Simulation summary

The reaction O-H* + O-SiHMe2* → (O)2SiMe2* + H2 (later ligand exchange; following O-H* + SiH2Me2 → O-SiHMe2* + H2; the grafted Si is bonded to one O of the surface) on amorphous SiO2 with 4.1 OH per nm² (1.45 nm² cell) was studied in r2SCAN+rVV10 (remark: one patch of a glass that a learned potential made), where its d(H–H) at the TS (bond formed) equals 1.06 Å, its d(Si–O) at the TS (bond formed) equals 1.87 Å, its d(H–O) at the TS (bond formed) equals 1.36 Å, its TS bond length of the shorter of the two O–H bonds that are cleaved equals 1.09 Å, its TS bond length of the longer of the two O–H bonds that are cleaved equals 1.15 Å and its TS bond length of the Si–H bond that is cleaved equals 1.72 Å.
Within r2SCAN+rVV10, the reaction H2 → H* + H* (dissociative adsorption) on unpassivated Cu(100) surface (1.01 nm² cell) is found to have a transition-state interatomic distance of the H–H bond broken in the reaction of 1.08 Å and a lower bound on the magnitude of the imaginary frequency at the transition state of 908 1/cm.
Within r2SCAN+rVV10, the reaction NH3(g) + H* → NH2* + H2(g) (exchange with a surface group; the molecule's H atom bonds to the surface group's H atom, and the rest of the molecule stays on the surface) at a surface In atom on InN (11-20) surface, otherwise clean (1.40 nm² cell) (remark: the saddle covers only a later part of the step) is found to have a d(H–H) at the TS (bond formed) of 0.78 Å, a TS bond length of the N–H bond that is cleaved of 2.12 Å, a TS bond length of the In–H bond that is cleaved of 3.87 Å and a lower bound on the magnitude of the imaginary frequency at the transition state of 96 1/cm.